Calculated properties

1. Rb2SbCl6 (P4/mmm, tetragonal): HSEsol computed smallest direct gap 1.08 eV, computed Eg^SOC 0.69 eV, mass per unit volume 3.16 g/cm3, energy relative to competing phases 1 meV atom⁻¹